Sc2ZrZn (Imm2, no. 44) by r2SCAN meta-GGA -> CIELAB lightness L* 79, a* value 0.00, b* -1, C* 1
Fe3Ni2Pd (Cmmm) by r2SCAN meta-GGA -> 3d-projected electron count per Fe site in the occupied bands 6.6, mean energy of the filled iron 3d states measured from the Fermi level -3.01 eV, 3d-projected electron count per Ni site in the occupied bands 8.8, mean energy of the filled nickel 3d states measured from the Fermi level -2.19 eV, 4d-projected electron count per Pd site in the occupied bands 9.3, mean energy of the filled palladium 4d states measured from the Fermi level -3.89 eV
TiV(PO4)3 (R3c, no. 161) by r2SCAN meta-GGA -> 3d-projected electron count per Ti site in the occupied bands 1.9, occupied Ti 3d band centre relative to the VBM -4.02 eV, 3d-projected electron count per V site in the occupied bands 2.9, occupied V 3d band centre relative to the VBM -4.38 eV, 3p-projected electron count per P site in the occupied bands 1.0, occupied P 3p band centre relative to the VBM -5.25 eV
Sc2Co3Pd (P63/mmc, no. 194) by r2SCAN meta-GGA -> ħω_p (intraband, unscreened) 3.12 eV, lowest-energy plasmon 9.42 eV, quasi-static Q_LSPR (−ε1/ε2) at 633 nm 0.14, solar energy absorption of an opaque layer 39 %, T_lum (film thickness 10 nm) 21 %, spectral extent of optical hyperbolicity 0.00 eV